First-principles data

ScRhBi in P6̄2c by DFT (r2SCAN) -> formation energy -0.71 eV per atom
antiperovskite Cr₃PtN by DFT (PBE) -> formation energy -0.38 eV per atom
KNaSO₄ in Cc by hybrid DFT (HSE06) -> formation energy -1.90 eV per atom
NbMoC2 in R-3m by DFT (r2SCAN) -> formation energy -0.24 eV per atom
TiRh2Zn in Fm-3m by DFT (r2SCAN) -> formation energy -0.86 eV per atom
NiMn₅Ga₂O₁₂ in P1̄ by DFT (r2SCAN) -> formation energy -1.83 eV per atom
PBrF₂ in Pnma by r²SCAN+D4 -> formation energy -1.75 eV per atom
NaGdPt₆B₂ in P6/mmm by DFT (r2SCAN) -> formation energy -0.71 eV per atom
VMnNi₆ in P4/mmm by r²SCAN+rVV10 -> formation energy -0.21 eV per atom
Na₂CuAs in Cmcm by hybrid DFT (HSE06) -> formation energy -0.45 eV per atom
ReNi₂Ir in I4̄m2 by DFT (PBE) -> formation energy -0.09 eV per atom
MgNi2ZnSb2 in I-42d by DFT (r2SCAN) -> formation energy -0.34 eV per atom
ScNbO₄ in P1̄ by DFT (r2SCAN) -> formation energy -3.35 eV per atom
NaAgO2 in Cmme by DFT (r2SCAN) -> formation energy -0.73 eV per atom
Ca6MoTeO12 in R-3 by DFT (r2SCAN) -> formation energy -2.78 eV per atom
La₂Co₅ in R3̄m by DFT (r2SCAN) -> formation energy -0.02 eV per atom